DFT results

CO2 adsorbed on the Mo(321) surface by rev-vdW-DF2 -> zero-point energy change on adsorption -0.02 eV, net Bader charge on the adsorbate -1.40 e, work function change on adsorption (one adsorbate per 1.11 nm²) 0.17 eV, highest harmonic wavenumber of the adsorbate 1140 cm-1
CH3CH(CH3)NCH2(ads) on the mixed Ni–Si termination of NiSi(010) (unit cell edges b < a < c) by rev-vdW-DF2 -> zero-point energy change on adsorption 0.06 eV, net Bader charge on the adsorbate -1.26 e, work function change on adsorption (one adsorbate per 1.16 nm²) -0.66 eV, highest harmonic wavenumber of the adsorbate 3016 cm-1
ScI3 adsorbed on the Al/Sc termination of Al3Sc(111) by rev-vdW-DF2 -> zero-point energy change on adsorption 0.02 eV, net Bader charge on the adsorbate -0.44 e, work function change on adsorption (one adsorbate per 1.16 nm²) 0.25 eV, highest harmonic wavenumber of the adsorbate 223 cm-1
Zn(C2H5)(acac) adsorbate on Ir(111), acac: acetylacetonate by rev-vdW-DF2 -> zero-point energy change on adsorption -0.02 eV, net Bader charge on the adsorbate 0.03 e, work function change on adsorption (one adsorbate per 1.61 nm²) -0.97 eV, highest harmonic wavenumber of the adsorbate 3047 cm-1